| Compound | Case | Method | Remark | Result |
|---|---|---|---|---|
| InGaZnO$_4$ (amorphous, surface OH: 6.9 nm⁻²) | band of the O-H stretch of weakly hydrogen-bonded OH bonded to Ga and W (one mode per cell) at the reacting site before the step O-WF5* + H2O → O-WF4(OH)* + HF (earlier: WF6 binds at O-H and loses F as HF), 1.2 nm² surface cell | PBEsol | not checked against measurements; one small patch, and a learned potential made the glass | infrared intensity (per cell, field normal to the surface) 53 km/mol |
| clean Mo(110) | band of the bend of CH bonded to two C and Mo (the 6th highest in wavenumber of 6 such; 2 modes per cell) at the reacting site after the step aniline → NHPh* + H* (aniline dissociates at a bond to H), 1.1 nm² surface cell | rev-vdW-DF2 | not checked against measurements; the product may have lower forms | infrared intensity (per cell, field normal to the surface) 7.0 km/mol |
| β-Si$_3$N$_4$(0001) with surface densities of 6.0 nm⁻² for NH$_2$ and 6.0 nm⁻² for NH | band of the antisymmetric N-H stretch of weakly hydrogen-bonded NH2 bonded to Si (one mode per cell) at the reacting site before the step N-H* + SiHCl3 → N-SiHCl2* + HCl, 1.5 nm² surface cell | PBEsol | not checked against measurements; rough, from few k-points | infrared intensity (per cell, summed over both in-plane directions) 36 km/mol |
| clean (2 × 1) Si(001) surface | band of the bend of SiH bonded to three Si (2 modes per cell) at the reacting site after the step SiH4(g) → SiH3* + H* (at the two atoms of one dimer (bare Si and bare Si)), 2.4 nm² surface cell | r2SCAN+rVV10 | not checked against measurements; the product may have lower forms | infrared intensity (per cell, field normal to the surface) 0.2 km/mol |